[r²SCAN] amorphous oxide with a metal composition of In:Ga:Zn = 3:2:1, Ga atom (bonded to 4 O; to 5 O without the defect; 3.87 Å from the defect) at an O vacancy with one H 6.8 Å away (charge +1; as H on metal; the missing O was bonded to 2 In, 1 Ga and 1 Zn; the metals nearest to the vacant site are Zn at 1.9 Å, In at 1.9 Å, Ga at 2.3 Å, In at 2.5 Å and In at 3.4 Å) (remark: not checked against measurements; a learned potential made the glass; includes a lasting rearrangement of the glass; without the cell's charged background, about 0.2 eV higher per unit of positive charge; with the core hole its sign may differ): initial-state Ga 1s binding-energy shift (relative to its element's mean in the defect-free film) = -0.07 eV, initial-state Ga 1s binding-energy shift (relative to the same atom without the defect) = 0.11 eV
[r²SCAN] indium gallium oxide (amorphous, 1 In per 2 Ga), Ga atom (bonded to 4 O; 3.59 Å from the defect) at an O vacancy holding two H (charge +2; as one H on metal and a hydroxyl; the missing O was bonded to 1 In and 2 Ga; nearest metals Ga at 1.9 Å, In at 2.2 Å, Ga at 2.5 Å, Ga at 2.8 Å and Ga at 3.6 Å) (remark: not checked against measurements; a learned potential made the glass; without the cell's charged background, about 0.2 eV higher per unit of positive charge; with the core hole its sign may differ): initial-state Ga 1s binding-energy shift (relative to its element's mean in the defect-free film) = 0.35 eV, initial-state Ga 1s binding-energy shift (relative to the same atom without the defect) = 0.17 eV
[r²SCAN] gallium zinc oxide (amorphous, 5 Ga per 1 Zn), Ga atom (neighbours O at 1.83, 1.83, 1.87 and 1.90 Å; nearest metal Ga at 2.89 Å; 3.46 Å from the defect) at interstitial H (charge +1; as a hydroxyl; nearest metals Ga at 2.3 Å, Ga at 2.4 Å, Ga at 2.6 Å, Zn at 2.6 Å and Ga at 3.1 Å) (remark: not checked against measurements; a learned potential made the glass; without the cell's charged background, about 0.2 eV higher per unit of positive charge; with the core hole its sign may differ): initial-state Ga 1s binding-energy shift (relative to its element's mean in the defect-free film) = 0.64 eV, initial-state Ga 1s binding-energy shift (relative to the same atom without the defect) = 0.37 eV
[r²SCAN] amorphous-phase InGaZnO₄, Ga atom (with a share of the trapped electrons; neighbours O at 1.89, 1.92 and 2.00 Å; nearest metal Zn at 2.60 Å; 1.37 Å from the defect) at an O vacancy holding one H (charge -1; as H on metal; the missing O was bonded to 2 Ga and 1 Zn; nearest metals Ga at 1.4 Å, Zn at 1.9 Å, Ga at 2.3 Å, Ga at 3.0 Å and Zn at 3.4 Å) (remark: not checked against measurements; a learned potential made the glass; it may ionize in a larger cell; metals trap two of the electrons, and in HSE06 such forms are almost never as stable as charge +1; without the cell's charged background, about 0.2 eV higher per unit of positive charge; with the core hole its sign may differ): initial-state Ga 1s binding-energy shift (relative to its element's mean in the defect-free film) = -0.38 eV, initial-state Ga 1s binding-energy shift (relative to the same atom without the defect) = -0.27 eV
[r²SCAN] amorphous oxide with a metal composition of In:Ga:Zn = 2:3:1, Ga atom (neighbours O at 1.75, 1.78 and 1.83 Å; nearest metal Ga at 3.16 Å; 2.06 Å from the defect) at an O vacancy (charge +2; the missing O was bonded to 2 In and 1 Ga; nearest metals In at 1.7 Å, Ga at 2.1 Å, In at 2.5 Å, Ga at 2.8 Å and Zn at 3.0 Å) (remark: not checked against measurements; a learned potential made the glass; includes a lasting rearrangement of the glass; without the cell's charged background, about 0.2 eV higher per unit of positive charge; with the core hole its sign may differ): initial-state Ga 1s binding-energy shift (relative to its element's mean in the defect-free film) = 1.08 eV, initial-state Ga 1s binding-energy shift (relative to the same atom without the defect) = 1.21 eV
[r²SCAN] indium gallium oxide (amorphous, 1 In per 1 Ga), Ga atom (bonded to 5 O; 3.47 Å from the defect) at an O vacancy (charge 0; the missing O was bonded to 3 In and 1 Ga; nearest metals Ga at 1.5 Å, In at 2.0 Å, In at 2.4 Å, In at 2.5 Å and Ga at 3.5 Å) (remark: not checked against measurements; a learned potential made the glass; with the core hole its sign may differ): initial-state Ga 1s binding-energy shift (relative to its element's mean in the defect-free film) = -0.45 eV, initial-state Ga 1s binding-energy shift (relative to the same atom without the defect) = -0.04 eV
[r²SCAN] amorphous oxide with a metal composition of In:Ga:Zn = 1:4:1, Ga atom (bonded to 4 O; 3.68 Å from the defect) at an O vacancy holding two H (charge 0; as two H on metals; the missing O was bonded to 3 Ga; nearest metals Ga at 2.1 Å, Ga at 2.3 Å, Ga at 2.9 Å, Zn at 3.0 Å and Ga at 3.2 Å) (remark: not checked against measurements; a learned potential made the glass; includes a lasting rearrangement of the glass; with the core hole its sign may differ): initial-state Ga 1s binding-energy shift (relative to its element's mean in the defect-free film) = 0.28 eV, initial-state Ga 1s binding-energy shift (relative to the same atom without the defect) = -0.11 eV
[r²SCAN] gallium zinc oxide (amorphous, 2 Ga per 1 Zn), Ga atom (bonded to 4 O; 3.96 Å from the defect) at an O vacancy with two H 3.4 and 5.8 Å away (charge +2; as one H on metal and a hydroxyl; the missing O was bonded to 2 Ga and 1 Zn; the metals nearest to the vacant site are Ga at 1.7 Å, Ga at 2.0 Å, Zn at 2.2 Å, Ga at 3.3 Å and Zn at 3.4 Å) (remark: not checked against measurements; a learned potential made the glass; includes a lasting rearrangement of the glass; without the cell's charged background, about 0.2 eV higher per unit of positive charge; with the core hole its sign may differ): initial-state Ga 1s binding-energy shift (relative to its element's mean in the defect-free film) = 0.04 eV, initial-state Ga 1s binding-energy shift (relative to the same atom without the defect) = 0.30 eV
[r²SCAN] amorphous In-Ga oxide (In:Ga = 1:5), Ga atom (bonded to 5 O; 3.95 Å from the defect) at an O vacancy with one H 2.2 Å away (charge -1; as H on metal; the missing O was bonded to 3 Ga; the metals nearest to the vacant site are Ga at 1.5 Å, Ga at 1.6 Å, Ga at 2.2 Å, In at 3.2 Å and Ga at 3.4 Å) (remark: not checked against measurements; a learned potential made the glass; metals trap two of the electrons, and in HSE06 such forms are almost never as stable as charge +1; without the cell's charged background, about 0.2 eV higher per unit of positive charge; with the core hole its sign may differ): initial-state Ga 1s binding-energy shift (relative to its element's mean in the defect-free film) = -0.31 eV, initial-state Ga 1s binding-energy shift (relative to the same atom without the defect) = -0.23 eV